Computed values

DD-RSH-CAM with spin-orbit coupling run on orthorhombic K2PdTe2 (Immm, #71) finished: calculated Eg^dir − Eg (DD-RSH-CAM) = 1.18 eV
DD-RSH-CAM with spin-orbit coupling run on stannite Cu2CdSiTe4 (I-42m) finished: calculated Eg^dir − Eg (DD-RSH-CAM) = 0.03 eV